r²SCAN+rVV10 predicts that the reaction SiH2Cl2(g) → SiH2Cl* + Cl* (dissociative adsorption) at neighbouring atoms of two dimers in one row (bare Si and bare Si) on 2×1-reconstructed Si(001), otherwise H-terminated (surface cell area 2.36 nm²) (remark: not checked against measurements) has an E_ads before reaction (negative = bound) of -0.37 eV and a reaction energy ΔE, separated reactants → product of -2.52 eV. RPBE//r²SCAN+rVV10 predicts that the etch step (*O)3SiF + CF4(g) → (*O)2SiF2 + *OCF3 (CF4 breaking the Si-O back bond) on (101) surface of α-cristobalite SiO2 with a single-silanol density of 4.9 nm⁻² (1.63 nm² supercell) (remark: not checked against measurements) has an adsorption energy E_ads before reaction (negative = exothermic) of 0.13 eV and a ΔE (separated reactants → product) of 1.42 eV.